DFT results

DFT-r2SCAN predicts that polar orthorhombic (Pca21) HfO2 with Ca on 3.12% of the cation sites, compensating vacancies on 1.56% of the O sites and uncompensated vacancies on 1.56% of the O sites (stress-free, one quasi-random Hf31CaO62 cell, single domain, axis 1 the long one and 3 along the polarization as counted from fluorite) (remark: not checked against measurements) has a piezoelectric tensor component d33 of -1.8 pm/V, a piezoelectric tensor component d31 of -2.8 pm/V, a piezoelectric tensor component d32 of -1.8 pm/V, a piezoelectric tensor component d15 of -2.8 pm/V, a piezoelectric tensor component d24 of 6.8 pm/V and a d33,f piezo coefficient of a clamped thin film (c-axis direction) of -3.17 pm/V.
DFT-HSE06 gives the polar Pca2₁ phase of Hf0.75Zr0.25O2 with 3.12 cat.% Mg and compensating vacancies on 1.56% of O sites (no applied stress, random alloy modelled by one Hf23Zr8MgO63 SQS, single-domain, axis convention: 1 the longest axis, 3 parallel to P on the fluorite-referenced branch) (remark: not checked against measurements) a piezoelectric tensor component d33 of -1.4 pm/V, a piezoelectric tensor component d31 of -3.9 pm/V, a piezoelectric tensor component d32 of -1.9 pm/V, a piezoelectric tensor component d15 of -3.8 pm/V, a piezoelectric tensor component d24 of 5.9 pm/V and a d33,f piezo coefficient of a clamped thin film (c-axis direction) of -2.95 pm/V.
r²SCAN+rVV10 gives the polar Pca2₁ phase of Hf0.25Zr0.75O2 with 6.25 cat.% Al and compensating vacancies on 1.56% of O sites (no applied stress, random alloy modelled by one Zr23Hf7Al2O63 SQS, single-domain, axis convention: 1 the longest axis, 3 parallel to P on the fluorite-referenced branch) (remark: not checked against measurements; functionals disagree widely) a piezoelectric tensor component d33 of -2.0 pm/V and a d33,f piezo coefficient of a clamped thin film (c-axis direction) of -3.94 pm/V.
DFT (LDA) predicts that wurtzite AlN alloyed with Ca and Sn at 25% and 25% of the cation sites, respectively (fully relaxed, single Al24Ca12Sn12N48 SQS, single domain) (remark: the same calculation in r2SCAN+rVV10 missed its lab check; the gap is narrow, which makes responses unsure) has a piezoelectric tensor component d33 of 14.0 pm/V, a piezoelectric tensor component d31 of -6.1 pm/V, a piezoelectric tensor component d15 of -6.5 pm/V and a d33,f piezo coefficient of a clamped thin film (c-axis direction) of 8.11 pm/V.
DFT-HSE06 predicts that polar orthorhombic (Pca21) Hf0.5Zr0.5O2 with Tm on 12.5% of the cation sites and compensating vacancies on 3.12% of the O sites (stress-free, one quasi-random Hf14Zr14Tm4O62 cell, single domain, axis 1 the long one and 3 along the polarization as counted from fluorite) (remark: not checked against measurements; functionals disagree widely) has a piezoelectric tensor component d33 of -0.3 pm/V and a d33,f piezo coefficient of a clamped thin film (c-axis direction) of -0.86 pm/V.
DFT (LDA) predicts that polar orthorhombic (Pca21) ZrO2 with Sr on 3.12% of the cation sites, compensating vacancies on 1.56% of the O sites and uncompensated vacancies on 1.56% of the O sites (stress-free, one quasi-random Zr31SrO62 cell, single domain, axis 1 the long one and 3 along the polarization as counted from fluorite) (remark: not checked against measurements) has a piezoelectric tensor component d33 of -4.4 pm/V, a piezoelectric tensor component d31 of 0.9 pm/V, a piezoelectric tensor component d32 of -3.4 pm/V, a piezoelectric tensor component d15 of -0.9 pm/V, a piezoelectric tensor component d24 of 9.3 pm/V and a d33,f piezo coefficient of a clamped thin film (c-axis direction) of -5.33 pm/V.
DFT-HSE06 predicts that Pca21-phase Hf0.5Zr0.5O2 doped with 3.12% Ga and 3.12% Sc (cation-site basis) and containing 1.56% compensating O vacancies (O-site basis) (no applied stress, random alloy modelled by one Hf15Zr15GaScO63 SQS, single-domain, axis convention: 1 the longest axis, 3 parallel to P on the fluorite-referenced branch) (remark: not checked against measurements) has a piezoelectric tensor component d33 of -1.2 pm/V, a piezoelectric tensor component d31 of -4.1 pm/V, a piezoelectric tensor component d32 of -1.9 pm/V, a piezoelectric tensor component d15 of -3.8 pm/V, a piezoelectric tensor component d24 of 7.9 pm/V and a d33,f piezo coefficient of a clamped thin film (c-axis direction) of -2.84 pm/V.
DFT-PBEsol gives the polar Pca2₁ phase of Hf0.5Zr0.5O2 with 6.25 cat.% K and compensating vacancies on 4.69% of O sites (no applied stress, random alloy modelled by one Hf15Zr15K2O61 SQS, single-domain, axis convention: 1 the longest axis, 3 parallel to P on the fluorite-referenced branch) (remark: not checked against measurements; a more distorted form of the stress-free polar phase is lower) a piezoelectric tensor component d33 of -1.7 pm/V, a piezoelectric tensor component d31 of -1.5 pm/V, a piezoelectric tensor component d32 of -4.0 pm/V, a piezoelectric tensor component d15 of -2.6 pm/V, a piezoelectric tensor component d24 of 6.5 pm/V and a d33,f piezo coefficient of a clamped thin film (c-axis direction) of -3.56 pm/V.
DFT (LDA) predicts that polar orthorhombic (Pca21) ZrO2 with Y on 3.12% of the cation sites and Cl on 1.56% of the anion sites (stress-free, one quasi-random Zr31YO63Cl cell, single domain, axis 1 the long one and 3 along the polarization as counted from fluorite) (remark: not checked against measurements) has a piezoelectric tensor component d33 of -3.7 pm/V, a piezoelectric tensor component d31 of -0.8 pm/V, a piezoelectric tensor component d32 of -2.9 pm/V, a piezoelectric tensor component d15 of -2.2 pm/V, a piezoelectric tensor component d24 of 8.5 pm/V and a d33,f piezo coefficient of a clamped thin film (c-axis direction) of -5.06 pm/V.
r²SCAN+rVV10 predicts that the polar Pca2₁ phase of HfO2 with 6.25 cat.% La and 6.25 cat.% P (no applied stress, random alloy modelled by one Hf28La2P2O64 SQS, single-domain, axis convention: 1 the longest axis, 3 parallel to P on the fluorite-referenced branch) (remark: not checked against measurements; the polar phase is strongly distorted) has a piezoelectric tensor component d33 of -5.5 pm/V, a piezoelectric tensor component d31 of 3.8 pm/V, a piezoelectric tensor component d32 of -5.3 pm/V, a piezoelectric tensor component d15 of 6.8 pm/V, a piezoelectric tensor component d24 of 1.1 pm/V and a d33,f piezo coefficient of a clamped thin film (c-axis direction) of -6.04 pm/V.
DFT-PBEsol predicts that polar orthorhombic (Pca21) ZrO2 with Al on 12.5% of the cation sites and compensating vacancies on 3.12% of the O sites, with the dopants clustered on neighbouring sites (stress-free, Zr28Al4O62 cell, single domain, axis 1 the long one and 3 along the polarization as counted from fluorite) (remark: not checked against measurements; uncertain, as one strain is very soft) has a piezoelectric tensor component d33 of -5.1 pm/V, a piezoelectric tensor component d31 of -4.2 pm/V, a piezoelectric tensor component d32 of -4.8 pm/V, a piezoelectric tensor component d15 of -2.8 pm/V and a piezoelectric tensor component d24 of 6.3 pm/V.
DFT-PBEsol predicts that polar orthorhombic (Pca21) Hf0.5Zr0.5O2 with Al on 6.25% of the cation sites and P on 6.25% of the cation sites (stress-free, one quasi-random Hf14Zr14Al2P2O64 cell, single domain, axis 1 the long one and 3 along the polarization as counted from fluorite) (remark: not checked against measurements; uncertain, as one strain is very soft; functionals disagree widely) has a piezoelectric tensor component d33 of 0.5 pm/V.
DFT-r2SCAN gives wurtzite AlN with In on 8.33% of the cation sites and Gd on 8.33% of the cation sites (stress-free, one quasi-random Al40In4Gd4N48 cell, single domain) (remark: the same calculation in r2SCAN+rVV10 missed its lab check) a piezoelectric tensor component d33 of 6.1 pm/V, a piezoelectric tensor component d31 of -2.6 pm/V, a piezoelectric tensor component d15 of -3.7 pm/V and a d33,f piezo coefficient of a clamped thin film (c-axis direction) of 4.36 pm/V.
DFT-PBEsol gives HfO2 in the polar orthorhombic Pca2_1 structure with Mg replacing 3.12% of the cations and O vacancies on 1.56% (compensating) and 1.56% (uncompensated) of the O sites (no applied stress, random alloy modelled by one Hf31MgO62 SQS, single-domain, axis convention: 1 the longest axis, 3 parallel to P on the fluorite-referenced branch) (remark: not checked against measurements) a piezoelectric tensor component d33 of -2.2 pm/V, a piezoelectric tensor component d31 of -2.1 pm/V, a piezoelectric tensor component d32 of -1.9 pm/V, a piezoelectric tensor component d15 of -2.4 pm/V, a piezoelectric tensor component d24 of 8.3 pm/V and a d33,f piezo coefficient of a clamped thin film (c-axis direction) of -3.44 pm/V.
DFT-PBEsol predicts that the polar Pca2₁ phase of HfO2 with 6.25 cat.% Y and 6.25 cat.% P (no applied stress, random alloy modelled by one Hf28Y2P2O64 SQS, single-domain, axis convention: 1 the longest axis, 3 parallel to P on the fluorite-referenced branch) (remark: not checked against measurements) has a piezoelectric tensor component d33 of -3.9 pm/V, a piezoelectric tensor component d31 of 0.2 pm/V, a piezoelectric tensor component d32 of -5.0 pm/V, a piezoelectric tensor component d15 of 2.6 pm/V, a piezoelectric tensor component d24 of 4.2 pm/V and a d33,f piezo coefficient of a clamped thin film (c-axis direction) of -5.51 pm/V.
DFT-r2SCAN gives Pca2₁ HfO2 with 6.25% Y on cation sites and compensating vacancies on 1.56% of O sites, dopants filling adjacent cation planes perpendicular to the b axis in turn (unstressed Hf30Y2O63 supercell, single-domain, long axis labelled 1, positive 3 along the polarization relative to the fluorite parent phase) (remark: not checked against measurements) a piezoelectric tensor component d33 of -2.0 pm/V, a piezoelectric tensor component d31 of -3.6 pm/V, a piezoelectric tensor component d32 of -2.0 pm/V, a piezoelectric tensor component d15 of -3.7 pm/V, a piezoelectric tensor component d24 of 6.3 pm/V and a d33,f piezo coefficient of a clamped thin film (c-axis direction) of -3.63 pm/V.